Task: estimate the RPBE result for H at the Σ5 (210)[001] symmetric tilt grain boundary in fcc Ir (1.21 solute atoms per nm²) (remark: the same calculation in r2SCAN missed its lab check).
Answer: min. E$_{seg}$, E(most stable segregation site) − E(most stable site in bulk Ir) -0.82 eV